First-principles data

With r²SCAN+rVV10//rev-vdW-DF2, we obtain for NH(a) + O(a) → OH(a) + N(a) on Mo(111) (remark: not checked against measurements) an energy of reaction with all species adsorbed separately of 0.23 eV. Calculations on the reaction PtI* → Pt* + I* on Si-terminated PtSi(011) (axes b < a < c) with optB88-vdW//rev-vdW-DF2 (remark: this method puts whole depositions too far uphill) yield an energy of reaction with all species adsorbed separately of 0.15 eV. With rev-vdW-DF2, we obtain for the reaction Ta(N(CH3)2)3(NH3)* → Ta(N(CH3)2)2(NH3)* + N(CH3)2* on N-terminated ε-TaN(10-11) (remark: this method puts whole depositions too far uphill) an energy of reaction with all species adsorbed separately of -1.01 eV. Calculations on the reaction Si-CH3 + HBr → Si-Br + CH4 of one molecule with one Si-CH3 bond in low-k organosilicate glass (SiCOH) with a 2:3 CH3:Si ratio (Si27C18O45H54 supercell) (scission of one 1.83 Å bond chosen for its low-lying transition state, with 3 O and 1 C around the attacked silicon and 3 H and 1 Si around the leaving carbon, whose other bonds lie 110°, 110° and 113° from it) with rev-vdW-DF2 on r²SCAN+rVV10 geometries (remark: the same calculation in r2SCAN+rVV10 missed its lab check on reaction energies; the glass is a bond-switching model) yield a reaction energy (relative to the gas-phase molecule and pristine glass, by-product in the gas phase, negative if exothermic) of -0.91 eV.